First-principles data

formula & space group & functional & formation energy from the elements [eV/atom] \\
\hline
LiAlSbNbO6 & Pm & DFT (PBEsol) & -2.38 \\
SnSrHfTiO6 & F-43m & MACE-MPA-0 (machine-learned potential) & -2.94 \\